At the r2SCAN+rVV10 shifted to the HSE06 gap level, Pu$_{2}$CsCl$_{7}$ (Cmmm, #65) shows a static index of refraction (electronic only) of 1.70, an ion-clamped dielectric constant of 2.89, a n at 589 nm of 1.72, a zero-frequency electronic birefringence Δn(0) of 0.025, a birefringence (λ = 589 nm) of 0.030 and an Abbe coefficient of 40. Measurements on Pu2CsCl7 (phase not stated) find a refractive index of 1.85 (at 589 nm).

According to r2SCAN+U, WP3O9 (Cc) has a stiffness coefficient c$_{46}$ of 12.8 GPa.

At the r2SCAN+rVV10 level, Sn$_{2}$Zn$_{2}$SbAs$_{3}$ (C2, #5) shows an electron effective mass m* of 0.03 m_0.

According to DFT (r2SCAN), Zn$_{8}$Cu$_{6}$Ge (R-3, #148) has a DOS at the Fermi level of 0.26 per eV per atom.

According to DFT (r2SCAN), NdFr$_{3}$Sb$_{2}$O$_{6}$ (P-3m1, #164) has a m$_{h}$* (ab plane) of 1.2 m_0 and a c-axis hole mass m$_{h}$,c of 2.3 m_0.

According to DFT (r2SCAN), Al$_{2}$Zn$_{5}$S$_{8}$ (I-4m2, #119) has a m$_{h}$* (ab plane) of 1.9 m_0 and a c-axis hole mass m$_{h}$,c of 1.2 m_0.

According to r2SCAN+rVV10, Mg$_{3}$AcSb$_{3}$ (R-3, #148) has an actinium electric field gradient (V$_{zz}$) of -2.15 ×10²¹ V/m², an EFG asymmetry parameter η at the Ac site of 0.00, a magnesium electric field gradient (V$_{zz}$) of 0.25 ×10²¹ V/m², an EFG asymmetry parameter η at the Mg site of 0.55, a magnitude of the Mg quadrupole coupling constant of 1.22 MHz and a highest Mg NQR frequency of 0.347 MHz.

At the hybrid DFT (HSE06) level, K$_{2}$Ge$_{3}$As$_{3}$ (Pnnm, #58) shows a computed direct band gap of 1.84 eV and a computed band gap including spin-orbit coupling of 1.80 eV.

According to DFT (r2SCAN), Tutton salt K$_{2}$Mg(SeO$_{4}$)$_{2}$·6H$_{2}$O has an electron effective mass m$_{e}$* along the a direction of 0.61 m_0, a m$_{e}$* (⊥ ab) of 0.66 m_0 and an electron effective mass along b of 0.67 m_0.

According to DFT (r2SCAN), GaAu$_{2}$CuSc$_{4}$ (R-3m, #166) has a mean atoms-in-molecules (AIM) basin volume for Sc of 11.4 Å³, a mean atoms-in-molecules (AIM) basin volume for Cu of 21.4 Å³, a mean atoms-in-molecules (AIM) basin volume for Au of 29.6 Å³ and a mean atoms-in-molecules (AIM) basin volume for Ga of 23.7 Å³.

At the DFT (r2SCAN) level, Mg2Pd3Zn4 (C2/m) shows a Drude plasma frequency of 6.17 eV, a Fermi-surface rms average of v$_{F}$ of 8.80 ×10⁵ m/s, an electrical resistivity times electron MFP of 11.9 ×10⁻¹⁶ Ω m², a min. plasma freq. of 5.79 eV, a maximum plasma energy ħω_p of 6.49 eV and a resistivity scaling figure of merit ρλ for the best axis of 11.0 ×10⁻¹⁶ Ω m².

At the r2SCAN+rVV10 level, Ti$_{2}$AsTe$_{6}$ (C2/m, #12) shows a volume of 29 Å³ per atom.